r²SCAN gives dissolved Pd in NiAl (Pm-3m) (rich limits set by the pure elements or spontaneous vacancies, ignoring other compounds) (remark: this method missed its lab check; this route is in doubt) an equilibrium activation energy for diffusion by the Ni vacancy mechanism, relative to its most stable site (Ni-rich limit) of 3.93 eV, an equilibrium activation energy for diffusion by the Al vacancy mechanism, relative to its most stable site (Ni-rich limit) of 3.04 eV, an equilibrium activation energy for diffusion by the Ni vacancy mechanism, relative to its most stable site (Al-rich limit) of 2.73 eV and an equilibrium activation energy for diffusion by the Al vacancy mechanism, relative to its most stable site (Al-rich limit) of 6.07 eV.